Calculated properties

Formula & Symmetry & Case & Theory & Remark & Result \\
\hline
Mg$_{3}$P$_{2}$O$_{8}$ & Cmce & (001)-plane biaxial strain: -2% & PET-MAD-S 1.6 (machine-learned potential) & - & strain energy per atom 6.504 meV/atom; mean in-plane normal stress in the tension-positive convention -5.574 GPa \\
Pb4SnSTe4 & I4/mmm & -1.6% uniaxial strain along [001] & DFT-LDA & - & strain energy per atom 3.733 meV/atom; uniaxial stress σ (positive in tension) -2.501 GPa \\
Mn$_{2}$CaO$_{5}$ & Pmmn & uniaxial [001] strain of +3%, laterally clamped & r2SCAN meta-GGA & doubtful & strain energy per atom 2.163 meV/atom \\
Zn$_{3}$STe$_{2}$ & P3m1 & +1% [1$\bar{1}$00] uniaxial strain & Stillinger-Weber (force field) & - & strain energy per atom 0.785 meV/atom; uniaxial stress σ (positive in tension) 0.978 GPa \\